First-principles data

When CsCl-type NdCd (under biaxial strain of +2% in the (110) plane, other dimensions fixed) is calculated with PBEsol, the density of states within about 0.2 eV of the Fermi energy is 4.177 states/eV per atom, the mean magnitude of the group velocity on the Fermi surface is 0.930 10⁵ m/s, the spin polarization near EF is 85.84 %, the highest spin moment of any atom is 3.263 Bohr magnetons, the elastic strain energy is 6.250 meV/atom and the mean biaxial stress (tension positive) is 1.892 GPa. We ran PBEsol on In2GeSiO7 (space group Cm) and found that its cell volume per atom is 12.5 A^3/atom. We ran LDA on CoNi2Al (space group R-3m) and found that its density of states within about 0.2 eV of the Fermi energy is 0.974 states/eV per atom, its mean magnitude of the group velocity on the Fermi surface is 2.891 10⁵ m/s, its spin polarization near EF is -40.22 % and its highest spin moment of any atom is 1.566 Bohr magnetons. We ran PBEsol on the niobium molybdenum nitride NbMoN2 (space group P-3m1) ((0001) in-plane biaxial strain of -1.5%) and found that its density of states within about 0.2 eV of the Fermi energy is 0.442 states/eV per atom, its elastic strain energy is 10.78 meV/atom and its mean biaxial stress (tension positive) is -10.95 GPa. We ran PET-OMAD-S (machine-learned potential) on CaPb3S2Se2 (space group R-3m) and found that its cell volume per atom is 26.4 A^3/atom. When nickeline (NiAs) (space group P63/mmc) is calculated with PBE, the density of states within about 0.2 eV of the Fermi energy is 0.565 states/eV per atom and the mean magnitude of the group velocity on the Fermi surface is 5.408 10⁵ m/s. When a sheet of WMoS4 (+2% uniaxial strain in its plane, at right angles to a shortest lattice vector) is calculated with HSE03, the theoretical minimum direct band gap is 2.091 eV. We ran rSCAN on the calcium scandium niobium oxide Ca2ScNbO6 (space group P4/mmm) and found that its theoretical minimum direct band gap is 1.799 eV. We ran PBE+U on the cesium potassium chromium fluoride Cs2KCrF7 (space group P4/mbm) and found that its net magnetic moment μ is 0.18 μB/atom. When a sheet of GaTe (-1% biaxial strain in its plane) is calculated with PBEsol, the effective mass of electrons is 0.33 m_0. When delta-WN is calculated with PET-OMat-S (machine-learned potential), the G_Hill is 136.8 GPa, the E_Hill is 365.7 GPa, the elastic constant C11 is 635.0 GPa, the elastic constant C12 is 232.0 GPa, the elastic constant C13 is 266.6 GPa and the elastic constant C33 is 563.0 GPa. In the lab, WN (phase not stated) shows a Young's modulus of 390 GPa (single crystal). We ran MACE-MPA-0 (machine-learned potential) on ordered Ba0.5Sr0.5Hf0.5Ti0.5O3 (space group P42/mmc) and found that its cell volume per atom is 13.6 A^3/atom. When the lead ruthenium oxide PbRu3O8 (space group Cmmm) ((001) in-plane biaxial strain of -1%) is calculated with PBE, the theoretical Eg is 0.00 eV. When Pb2MgS2Se (space group P-3m1) ((0001) in-plane biaxial strain of +1%) is calculated with PBEsol, the elastic strain energy is 1.187 meV/atom and the mean biaxial stress (tension positive) is 0.876 GPa. When Li3LaPSb (space group P3m1) is calculated with HSE06, the theoretical Eg is 0.58 eV. We ran PBEsol on the cobalt manganese phosphide CoMnP (space group P-62m) (input structure: Amm2 (No. 38)) and found that its density of states within about 0.2 eV of the Fermi energy is 0.605 states/eV per atom, its spin polarization near EF is -19.69 %, its highest spin moment of any atom is 2.602 Bohr magnetons and its ΔE (vs. P-62m phase) is 0.17 meV/atom.